{"compound": "Ca3Ge2Mg", "space_group": "Pn-3m", "method": "PET-OMAD-S (machine-learned potential)", "isotropic aggregate V_S [km s⁻¹]": 2.595, "θ_D from the mean sound velocity [K]": 282.9}
{"compound": "BeCdSSe", "space_group": "P3m1", "system": "ε_biax = -3.6% in the (0001) plane, all other strains zero", "method": "HSE06@PBE", "calculated E_g^dir [eV]": 1.685}
{"compound": "N2ScTi", "space_group": "P4/nmm", "system": "(2,2) superlattice", "method": "r²SCAN", "DOS within ~0.4 eV of E_F [states/eV per atom]": 0.265}
{"compound": "hexagonal diamond silicon", "system": "at 8 GPa", "method": "mBJ", "calculated E_g^dir [eV]": 1.947, "experiment": "Si (Fd-3m) at ambient pressure: smallest direct gap 3.4 eV (298 K, at Γ)"}
{"compound": "L10 PdZn", "space_group": "P4/mmm", "method": "PBE", "elastic tensor component C13 [GPa]": 128.5, "elastic tensor component C33 [GPa]": 160.6, "elastic tensor component C44 [GPa]": 76.57, "Poisson's ratio ν_H in the Hill approximation": 0.345, "longitudinal sound velocity v_l (polycrystalline) [km s⁻¹]": 4.572, "isotropic aggregate V_S [km s⁻¹]": 2.225}
{"compound": "AlAs2B", "space_group": "P-4m2", "system": "(001)-plane biaxial strain: +1%", "method": "PBEsol", "directional harmonic mean hole mass ⟨1/m_h*⟩⁻¹ [m_e]": 0.216, "Voigt–Reuss–Hill shear modulus [GPa]": 61.30, "isotropic Young's modulus in the Voigt–Reuss–Hill (VRH) scheme [GPa]": 150.1, "elastic tensor component C11 [GPa]": 176.1, "elastic tensor component C12 [GPa]": 25.12}
{"compound": "NbTaC2", "space_group": "P4/nmm", "method": "PET-OMAD-S (machine-learned potential)", "mean atomic volume [Å^3/atom]": 11.0}
{"compound": "Al3Ag", "space_group": "P4/mmm", "method": "MACE-MPA-0 (machine-learned potential)", "B_0 [GPa]": 88}